Simulation summary

Calculations on MoHfN₂ (P-3m1, No. 164) with AM05 (remark: doubtful) yield a mean Fermi speed of 3.374 10⁵ m/s.

With PBE, we obtain for RuNb (P4/mmm, No. 123) (at 10 GPa) a mean Fermi speed of 4.854 10⁵ m/s.